Simulation summary

| crystal | symmetry | functional | result |
|---|---|---|---|
| tetragonal AcNiSi3 | I4mm | DFT (r2SCAN) | electrons per atom (filled shells, Ac 6d) 2.4; band centre from the Fermi level (filled shells, Ac 6d) -4.08 eV; electrons per atom (filled shells, Ac 5f) 0.6; band centre from the Fermi level (filled shells, Ac 5f) -3.54 eV; electrons per atom (filled shells, Ni 3d) 8.8; band centre from the Fermi level (filled shells, Ni 3d) -2.48 eV |
| tetragonal La2Cu3AgAs4 | P-4m2 | DFT (r2SCAN) | electrons per atom (filled shells, La 5d) 2.1; electrons per atom (filled shells, La 4f) 0.2; band centre from the Fermi level (filled shells, La 4f) -2.06 eV; electrons per atom (filled shells, Cu 3d) 9.7; band centre from the Fermi level (filled shells, Cu 3d) -3.67 eV; electrons per atom (filled shells, Ag 4d) 9.7 |
| triclinic Zn2Ga2Al3 | P-1 | DFT (r2SCAN) | electrons per atom (filled shells, Zn 3d) 9.9; band centre from the Fermi level (filled shells, Zn 3d) -7.85 eV; electrons per atom (filled shells, Ga 4s) 1.2; band centre from the Fermi level (filled shells, Ga 4s) -6.07 eV; electrons per atom (filled shells, Ga 4p) 2.3; band centre from the Fermi level (filled shells, Ga 4p) -4.08 eV |
| trigonal Y2ScP3 | P-3m1 | DFT (r2SCAN) | electrons per atom (filled shells, Y 4d) 2.0; electrons per atom (filled shells, Sc 3d) 1.7; electrons per atom (filled shells, P 3p) 4.0; band centre from the Fermi level (filled shells, P 3p) -2.31 eV |
| hexagonal La3RuGa3Ge2 | P-62m | DFT (r2SCAN) | electrons per atom (filled shells, La 5d) 2.1; band centre from the Fermi level (filled shells, La 5d) -2.45 eV; electrons per atom (filled shells, La 4f) 0.2; band centre from the Fermi level (filled shells, La 4f) -1.64 eV; electrons per atom (filled shells, Ru 4d) 7.3; band centre from the Fermi level (filled shells, Ru 4d) -1.93 eV |
| hexagonal BaAuAs | P63/mmc | r2SCAN+rVV10 | electrons per atom (filled shells, Ba 5p) 6.0; band centre from the Fermi level (filled shells, Ba 5p) -13.96 eV; electrons per atom (filled shells, Au 5d) 9.7; band centre from the Fermi level (filled shells, Au 5d) -5.06 eV; electrons per atom (filled shells, As 4s) 1.8; band centre from the Fermi level (filled shells, As 4s) -11.11 eV |
| hexagonal Nb2CP | P63/mmc | DFT (r2SCAN) | electrons per atom (filled shells, Nb 4d) 4.1; band centre from the Fermi level (filled shells, Nb 4d) -3.95 eV; electrons per atom (filled shells, C 2p) 3.2; band centre from the Fermi level (filled shells, C 2p) -4.78 eV; electrons per atom (filled shells, P 3p) 3.6; band centre from the Fermi level (filled shells, P 3p) -4.29 eV |
| cubic CrSbS | P213 | DFT (r2SCAN) | electrons per atom (filled shells, Cr 3d) 4.8; band centre from the valence band top (filled shells, Cr 3d) -1.81 eV; electrons per atom (filled shells, Sb 5s) 1.7; band centre from the valence band top (filled shells, Sb 5s) -8.66 eV; electrons per atom (filled shells, Sb 5p) 3.3; band centre from the valence band top (filled shells, Sb 5p) -2.37 eV |
| Pd4SnSb | Pnma | DFT (r2SCAN) | electrons per atom (filled shells, Sb 5s) 1.6; band centre from the Fermi level (filled shells, Sb 5s) -10.35 eV; electrons per atom (filled shells, Sb 5p) 3.3; band centre from the Fermi level (filled shells, Sb 5p) -4.69 eV |
| cristobalite-type BAsO4 | I-4 | DFT (r2SCAN) | electrons per atom (filled shells, O 2p) 4.9; band centre from the valence band top (filled shells, O 2p) -2.42 eV |
| rhombohedral BaSrZnAl | R3m | r2SCAN+rVV10 | electrons per atom (filled shells, Ba 5p) 6.0; band centre from the Fermi level (filled shells, Ba 5p) -14.31 eV; electrons per atom (filled shells, Zn 3d) 10; band centre from the Fermi level (filled shells, Zn 3d) -7.29 eV; electrons per atom (filled shells, Al 3p) 3.5; band centre from the Fermi level (filled shells, Al 3p) -1.50 eV |
| double perovskite Sr2ScOsO6 | - | DFT (r2SCAN) | electrons per atom (filled shells, Sc 3d) 1.3; band centre from the valence band top (filled shells, Sc 3d) -4.24 eV; electrons per atom (filled shells, Os 5d) 5.2; band centre from the valence band top (filled shells, Os 5d) -4.75 eV; electrons per atom (filled shells, O 2p) 5.1; band centre from the valence band top (filled shells, O 2p) -3.77 eV |
| triclinic Ba3(PSe4)(PO4) | P-1 | DFT (r2SCAN) | electrons per atom (filled shells, Se 4p) 4.7; band centre from the valence band top (filled shells, Se 4p) -1.85 eV |
| tetragonal Nb5Mo4Ru | P4/mmm | DFT (r2SCAN) | electrons per atom (filled shells, Nb 4d) 4.1; band centre from the Fermi level (filled shells, Nb 4d) -2.37 eV; electrons per atom (filled shells, Mo 4d) 5.2; band centre from the Fermi level (filled shells, Mo 4d) -2.11 eV; electrons per atom (filled shells, Ru 4d) 7.3; band centre from the Fermi level (filled shells, Ru 4d) -3.07 eV |
| orthorhombic CaPd3As | Imma | DFT (r2SCAN) | electrons per atom (filled shells, Pd 4d) 9.4; band centre from the Fermi level (filled shells, Pd 4d) -3.02 eV; electrons per atom (filled shells, As 4s) 1.6; band centre from the Fermi level (filled shells, As 4s) -12.04 eV; electrons per atom (filled shells, As 4p) 3.8; band centre from the Fermi level (filled shells, As 4p) -4.08 eV |
| triclinic C12H12BiBr3N2 | P-1 | r2SCAN+rVV10 | electrons per atom (filled shells, Bi 6s) 2.0; band centre from the valence band top (filled shells, Bi 6s) -9.02 eV; electrons per atom (filled shells, Bi 6p) 1.7; band centre from the valence band top (filled shells, Bi 6p) -2.91 eV; electrons per atom (filled shells, Br 4p) 5.5; band centre from the valence band top (filled shells, Br 4p) -1.25 eV |
| monoclinic Ag3In(PO4)2 | C2/m | DFT (r2SCAN) | electrons per atom (filled shells, Ag 4d) 9.9; band centre from the valence band top (filled shells, Ag 4d) -1.76 eV; electrons per atom (filled shells, In 5s) 0.5; band centre from the valence band top (filled shells, In 5s) -7.49 eV; electrons per atom (filled shells, In 5p) 0.8; band centre from the valence band top (filled shells, In 5p) -5.88 eV |
| TiV2Al | F-43m | DFT (r2SCAN) | electrons per atom (filled shells, Ti 3d) 2.9; band centre from the Fermi level (filled shells, Ti 3d) -1.52 eV; electrons per atom (filled shells, V 3d) 3.9; band centre from the Fermi level (filled shells, V 3d) -1.22 eV; electrons per atom (filled shells, Al 3p) 2.7; band centre from the Fermi level (filled shells, Al 3p) -2.42 eV |
| Fe3NiPt12 | P4/mmm | DFT (r2SCAN) | electrons per atom (filled shells, Fe 3d) 6.4; band centre from the Fermi level (filled shells, Fe 3d) -4.18 eV; electrons per atom (filled shells, Ni 3d) 8.7; band centre from the Fermi level (filled shells, Ni 3d) -1.81 eV; electrons per atom (filled shells, Pt 5d) 9.0; band centre from the Fermi level (filled shells, Pt 5d) -3.69 eV |
| tetragonal RbMnTe2 | I-4m2 | r2SCAN+rVV10 | electrons per atom (filled shells, Te 5p) 4.9; band centre from the Fermi level (filled shells, Te 5p) -1.86 eV |
| rhombohedral AcHAt2 | R3m | r2SCAN+rVV10 | electrons per atom (filled shells, Ac 6d) 1.9; band centre from the valence band top (filled shells, Ac 6d) -1.79 eV; electrons per atom (filled shells, Ac 5f) 0.4; band centre from the valence band top (filled shells, Ac 5f) -0.91 eV; electrons per atom (filled shells, H 1s) 1.1; band centre from the valence band top (filled shells, H 1s) -1.59 eV |
| monoclinic Rb6SeI2Cl2 | C2/m | r2SCAN+rVV10 | electrons per atom (filled shells, Cl 3p) 5.8; band centre from the valence band top (filled shells, Cl 3p) -3.16 eV |
| MoCr3Rh4 | I4/mmm | DFT (r2SCAN) | electrons per atom (filled shells, Mo 4d) 5.1; band centre from the Fermi level (filled shells, Mo 4d) -2.93 eV; electrons per atom (filled shells, Cr 3d) 4.9; band centre from the Fermi level (filled shells, Cr 3d) -1.97 eV; electrons per atom (filled shells, Rh 4d) 8.2; band centre from the Fermi level (filled shells, Rh 4d) -2.99 eV |
| monoclinic PbGe(PO4)2 | C2/c | DFT (r2SCAN) | electrons per atom (filled shells, Pb 6s) 1.9; band centre from the valence band top (filled shells, Pb 6s) -4.79 eV; electrons per atom (filled shells, Pb 6p) 0.8; band centre from the valence band top (filled shells, Pb 6p) -3.27 eV; electrons per atom (filled shells, Ge 4s) 0.6; band centre from the valence band top (filled shells, Ge 4s) -9.80 eV |